Computed values

SrNi2Ge2 (strontium nickel germanide) in I4/mmm was studied in r²SCAN, from the Fermi surface, where its direction-averaged plasma frequency equals 5.05 eV. Within r²SCAN, from the optical spectrum, PbTaS2 (lead tantalum sulfide) in P-6m2 (wavelength: 633, thickness: 10) is found to have a plasma frequency of the Drude term of 4.49 eV. Within r²SCAN, CdGaAlTe4 (cadmium gallium aluminum telluride) in I-4 is found to have an ε∞ of 8.00. intermetallic LiMg2Sn2 in P-3m1 was studied in r²SCAN, where its theoretical band gap equals 0.00 eV. Within r²SCAN+rVV10, Ba3LaP3 (barium lanthanum phosphide) in R3c is found to have an electron effective mass for density of states calculations of 1.17 m0, a m*e along the lightest axis of 0.61 m0, a heaviest principal electron mass of 0.81 m0, an energy separation to the next conduction band at the CBM of 0.00 eV, a hole density-of-states effective mass of 0.93 m0 and a mh* along the lightest direction of 0.58 m0. YCI in C2/m was studied in r²SCAN+rVV10, where its ρ_calc equals 5.14 g/cc, its energy relative to the most stable decomposition products equals -20 meV/atom, its atomization energy per atom equals 5.56 eV atom⁻¹ and its DOS at EF equals 0.33 per eV per atom. defect chalcopyrite zinc indium selenide was studied in r²SCAN+rVV10, where its εs equals 10.2. intermetallic PtGa4 in P4/mmm was studied in r²SCAN, where its enthalpy of formation equals -0.33 eV atom⁻¹. Within r²SCAN+rVV10, for the best-conducting or the mean polarisation, RbSn2Sb2 (rubidium tin antimonide) in R-3m is found to have a threshold energy for interband transitions to give ε″ = 1 (most conductive or averaged polarisation) of 0.41 eV and a first plasmon energy Ep (best-conducting or mean polarisation) of 11.50 eV. Within HSE, Pb5Te3I4 in P-1 is found to have a theoretical direct band gap of 1.66 eV. Within r²SCAN, LiWO3 in Pm-3m is found to have a volume of 11.5 A^3/atom. Within optB86b-vdW, CsHgSb (cesium mercury antimonide) in P-6m2 is found to have a magnetization M of 0.00 Bohr magnetons per atom. ordered Ta0.5Nb0.5O2Br in Pm was studied in HSE06+D3, where its volume equals 16.7 A^3/atom. Within an independent-particle absorption spectrum (r²SCAN, shifted to HSE06's gap), BaTi2SnO6 (barium titanium tin oxide) in R3m is found to have a double refraction for 589 nm light of 0.210, an index of refraction n for 589 nm light of 2.51 and a theoretical blueshift of the optical absorption onset from the electronic band gap of 0.21 eV. Within r²SCAN, ThVB4 (thorium vanadium boride) in Cmmm is found to have a bulk modulus K of 210 GPa. Within HSE, Ra2IBrF2 in P4mm is found to have a theoretical band gap of 5.50 eV. NpB2C in R-3m was studied in r²SCAN, where its volume equals 11.4 A^3/atom. Within GGA-PBEsol, TaNb2O3 (tantalum niobium oxide) in P4/mmm (compare: mixture) is found to have a PBEsol equilibrium volume of 12.26 A^3/atom and an energy of formation ΔEf (GGA-PBEsol) of -2.106 eV atom⁻¹. Within optB86b-vdW, CaSb3O4I3 in Cm is found to have a volume of 21.9 A^3/atom. Within r²SCAN, intermetallic LuScRh2 in Fm-3m is found to have a phonon-limited resistivity at 300 K along the most conductive direction (r2SCAN) of 3.54 μΩ-cm, a ratio of the largest to the smallest principal resistivity calculated with r2SCAN of 1, a ρph(77 K) from Ziman's formula with r2SCAN of 0.61 μΩ-cm, a temperature coefficient of the phonon-limited resistivity at 300 K in r2SCAN of 0.358 % per K, a Drude momentum relaxation time at T = 300 K calculated with r²SCAN of 58.6 fs and an unscreened plasma frequency ωp from the r²SCAN functional of 4.85 eV. SrPtSe2 (strontium platinum selenide) in P4/mbm was studied in HSE, where its theoretical band gap equals 1.32 eV. Within r²SCAN, KNaPb2O3 (potassium sodium lead oxide) in P2221 is found to have a volume of 19.3 A^3/atom. CaWN3 (calcium tungsten nitride) in P1 was studied in GGA-PBEsol, where its magnetization M equals 0.00 Bohr magnetons per atom. KMnTe2 in I-4m2 was studied in r²SCAN, where its current spin polarization equals 100 %, its minimum directional plasma frequency equals 1.74 eV, its maximum plasma frequency over all directions equals 2.66 eV, its product of bulk resistivity and electron mean free path equals 39.4 10⁻¹⁶ Ω m², its ρλ along the best axis equals 32.0 10⁻¹⁶ Ω m² and its ρ0λ along the worst transport axis equals 73.3 10⁻¹⁶ Ω m².